{"compound": "tetradymite (Bi2Te2S)", "method": "phonons at Γ and the response to a field (r²SCAN+D4)", "zero-frequency dielectric constant ε(0) given to AMSET": 60.5, "effective phonon energy for polar optical scattering [meV]": 23}
{"compound": "ordered CdSe0.2S0.8", "space_group": "R3m", "method": "phonons at Γ and the response to a field (r²SCAN+rVV10)", "zero-frequency dielectric constant ε(0) given to AMSET": 9.1, "effective phonon energy for polar optical scattering [meV]": 34}
{"compound": "Ta2Te9", "space_group": "P-1", "method": "phonons at Γ and the response to a field (r²SCAN+rVV10)", "zero-frequency dielectric constant ε(0) given to AMSET": 18.3, "effective phonon energy for polar optical scattering [meV]": 9}
{"compound": "Cu2GaAlSe4", "space_group": "I-4", "method": "phonons at Γ and the response to a field (r²SCAN)", "zero-frequency dielectric constant ε(0) given to AMSET": 10.2, "effective phonon energy for polar optical scattering [meV]": 34}
{"compound": "Li2HgSiTe4", "space_group": "I-42m", "method": "phonons at Γ and the response to a field (r²SCAN+rVV10)", "zero-frequency dielectric constant ε(0) given to AMSET": 12.2, "effective phonon energy for polar optical scattering [meV]": 12}
{"compound": "WSeS", "space_group": "P-3m1", "method": "phonons at Γ and the response to a field (r²SCAN+rVV10)", "zero-frequency dielectric constant ε(0) given to AMSET": 11.2, "effective phonon energy for polar optical scattering [meV]": 30}
{"compound": "monoclinic Cu2SiS3", "space_group": "Cc", "method": "phonons at Γ and the response to a field (r²SCAN)", "zero-frequency dielectric constant ε(0) given to AMSET": 9.7, "effective phonon energy for polar optical scattering [meV]": 48}
{"compound": "BaZn(CO3)F2", "space_group": "P63/m", "method": "phonons at Γ and the response to a field (r²SCAN)", "zero-frequency dielectric constant ε(0) given to AMSET": 10.4, "effective phonon energy for polar optical scattering [meV]": 39}
{"compound": "Sr3In2P4", "space_group": "Pnnm", "system": "temperature: 600, carriers: holes, doping: 19", "method": "phonons at Γ and the response to a field (r²SCAN+rVV10)", "zero-frequency dielectric constant ε(0) given to AMSET": 15.7, "effective phonon energy for polar optical scattering [meV]": 31}
{"compound": "Li2BaSiTe4", "space_group": "I-42m", "method": "phonons at Γ and the response to a field (r²SCAN)", "zero-frequency dielectric constant ε(0) given to AMSET": 9.6, "effective phonon energy for polar optical scattering [meV]": 22}
{"compound": "K3AsSe3", "space_group": "P213", "method": "phonons at Γ and the response to a field (r²SCAN+rVV10)", "zero-frequency dielectric constant ε(0) given to AMSET": 7.7, "effective phonon energy for polar optical scattering [meV]": 16}
{"compound": "Sr4BiAsO", "space_group": "I4mm", "method": "phonons at Γ and the response to a field (r²SCAN+rVV10)", "zero-frequency dielectric constant ε(0) given to AMSET": 18.6, "effective phonon energy for polar optical scattering [meV]": 23}
{"compound": "Bi3Mo2SbO12", "space_group": "P1", "method": "phonons at Γ and the response to a field (r²SCAN)", "zero-frequency dielectric constant ε(0) given to AMSET": 36.4, "effective phonon energy for polar optical scattering [meV]": 44}
{"compound": "pyrite-type CdSe2", "space_group": "Pa-3", "method": "phonons at Γ and the response to a field (r²SCAN)", "zero-frequency dielectric constant ε(0) given to AMSET": 16.0, "effective phonon energy for polar optical scattering [meV]": 18}
{"compound": "Cs2CdSnTe4", "space_group": "I-42m", "method": "phonons at Γ and the response to a field (r²SCAN+rVV10)", "zero-frequency dielectric constant ε(0) given to AMSET": 8.9, "effective phonon energy for polar optical scattering [meV]": 15}
{"compound": "Ba3TaSb3O", "space_group": "Pnma", "method": "phonons at Γ and the response to a field (r²SCAN+rVV10)", "zero-frequency dielectric constant ε(0) given to AMSET": 14.0, "effective phonon energy for polar optical scattering [meV]": 16}
{"compound": "Mg2GeSiN4", "space_group": "Pmn21", "method": "phonons at Γ and the response to a field (r²SCAN)", "zero-frequency dielectric constant ε(0) given to AMSET": 8.5, "effective phonon energy for polar optical scattering [meV]": 97}
{"compound": "cubic magnesium germanide", "method": "phonons at Γ and the response to a field (r²SCAN+rVV10)", "zero-frequency dielectric constant ε(0) given to AMSET": 19.3, "effective phonon energy for polar optical scattering [meV]": 34}
{"compound": "ScInSe3", "space_group": "Cmc21", "method": "phonons at Γ and the response to a field (r²SCAN+rVV10)", "zero-frequency dielectric constant ε(0) given to AMSET": 13.1, "effective phonon energy for polar optical scattering [meV]": 30}
{"compound": "K2GeSe3", "space_group": "P-1", "method": "phonons at Γ and the response to a field (r²SCAN+rVV10)", "zero-frequency dielectric constant ε(0) given to AMSET": 7.5, "effective phonon energy for polar optical scattering [meV]": 19}
{"compound": "Ag2CdSiTe4", "space_group": "I-4", "system": "temperature: 600, bands: hse06, carriers: holes, doping: 19", "method": "phonons at Γ and the response to a field (r²SCAN+rVV10)", "zero-frequency dielectric constant ε(0) given to AMSET": 11.2, "effective phonon energy for polar optical scattering [meV]": 18}
{"compound": "CdGaSbTe", "space_group": "R3m", "method": "phonons at Γ and the response to a field (r²SCAN+rVV10)", "zero-frequency dielectric constant ε(0) given to AMSET": 14.5, "effective phonon energy for polar optical scattering [meV]": 22}
{"compound": "InSiS3", "space_group": "P-31m", "method": "phonons at Γ and the response to a field (r²SCAN)", "zero-frequency dielectric constant ε(0) given to AMSET": 10.9, "effective phonon energy for polar optical scattering [meV]": 32}
{"compound": "In2GeS", "space_group": "I-42d", "method": "phonons at Γ and the response to a field (r²SCAN+rVV10)", "zero-frequency dielectric constant ε(0) given to AMSET": 16.8, "effective phonon energy for polar optical scattering [meV]": 32}
{"compound": "KTiPSe5", "space_group": "C2/m", "method": "phonons at Γ and the response to a field (r²SCAN+rVV10)", "zero-frequency dielectric constant ε(0) given to AMSET": 12.5, "effective phonon energy for polar optical scattering [meV]": 18}
{"compound": "ZnIn2GeN4", "space_group": "I-42m", "method": "phonons at Γ and the response to a field (r²SCAN)", "zero-frequency dielectric constant ε(0) given to AMSET": 12.4, "effective phonon energy for polar optical scattering [meV]": 72}
{"compound": "Bi2OS2", "space_group": "P4/nmm", "system": "temperature: 900, bands: hse06, carriers: holes, doping: 19", "method": "phonons at Γ and the response to a field (r²SCAN+rVV10)", "zero-frequency dielectric constant ε(0) given to AMSET": 136.0, "effective phonon energy for polar optical scattering [meV]": 31}
{"compound": "BiRhS", "space_group": "P213", "method": "phonons at Γ and the response to a field (r²SCAN+rVV10)", "zero-frequency dielectric constant ε(0) given to AMSET": 31.8, "effective phonon energy for polar optical scattering [meV]": 22}
{"compound": "CuBe2GaTe4", "space_group": "I-42m", "method": "phonons at Γ and the response to a field (r²SCAN+rVV10)", "zero-frequency dielectric constant ε(0) given to AMSET": 10.2, "effective phonon energy for polar optical scattering [meV]": 34}
{"compound": "BaMg2P2", "space_group": "P-3m1", "method": "phonons at Γ and the response to a field (r²SCAN)", "zero-frequency dielectric constant ε(0) given to AMSET": 14.2, "effective phonon energy for polar optical scattering [meV]": 34}
{"compound": "Zn2GeSiN4", "space_group": "P21", "method": "phonons at Γ and the response to a field (r²SCAN)", "zero-frequency dielectric constant ε(0) given to AMSET": 9.7, "effective phonon energy for polar optical scattering [meV]": 84}
{"compound": "BaCaSn", "space_group": "Pnma", "method": "phonons at Γ and the response to a field (r²SCAN+rVV10)", "zero-frequency dielectric constant ε(0) given to AMSET": 25.5, "effective phonon energy for polar optical scattering [meV]": 15}